regular C-C bond near the interface of SiO2 with the (0001) and (000-1) faces of 4H-SiC (model 4), 1.1 Å into the 4H-SiC from interface 1, the Si face, (0001), of 4H-SiC against SiO2, total charge +1, reaction: among the atoms of C-H-C, a step that breaks C-H and forms C-C and O-H by r²SCAN (remark: one path at one site in one model; the products have a lower arrangement; not checked against measurements) => reaction energy 0.36 eV
GeO2/Ge(001) interface with a nearby oxygen vacancy, 5.1 Å into the amorphous GeO2 from interface 2, total charge 0, reaction: Ge-Ge + H2O → Ge-OH + H-Ge by RPBE (remark: one path at one site in one model; may include a change elsewhere in the stack; not checked against measurements) => reaction energy -0.32 eV
a Ga dangling bond (backed by three N) near the interface of SiO2 on the polar faces of GaN, 0.7 Å into the GaN from interface 1, the Ga face, (0001), of GaN against SiO2, total charge 0, reaction: Ga• + H2S → Ga-SH + H by RPBE (remark: one path at one site in one model; the released atom ends up bonded, not free; not checked against measurements) => reaction energy 0.65 eV
an As dangling bond (backed by two Ga) near the interface of Al2O3 on As-terminated GaAs(001), 0.7 Å into the GaAs from interface 1, the upper As-terminated (001) face of GaAs against Al2O3, total charge -1, reaction: As-H + H in a bond of the channel → bare As + H2 by HISS (remark: one path at one site in one model; the bonds that change differ from those named; the H2 is bound to the site; an end point may not be fully relaxed; the path dips below its end; not checked against measurements) => reaction energy 1.17 eV
regular silicon–oxygen bond near the interface of SiO2 on Si0.75Ge0.25(001) strained to silicon, 0.8 Å into the amorphous SiO2 from interface 1, total charge 0, reaction: among the atoms of Si-O + HCl, a step that breaks Cl-H and forms Si-Cl and O-H by RPBE (remark: one path at one site in one model; not checked against measurements) => reaction energy 1.13 eV